Calculated properties

Within r2SCAN on r2SCAN+rVV10 geometries, hexagonal 2H-WSe2 (P63/mmc) with W sites 4.17% occupied by Tc (6.7×10²⁰ dopants/cm³) (layered bulk, q = 0 dopants in a periodic supercell, cell fixed at the host r2SCAN+rVV10 lattice, dopant site mm2, spin-orbit coupling not included) (remark: not checked against measurements; another form is close in energy, and other methods may prefer it) is found to have a share of the conduction band edge on Tc of 7.2 % and a spin splitting of the conduction band edge (minority minus majority) of -0.069 eV.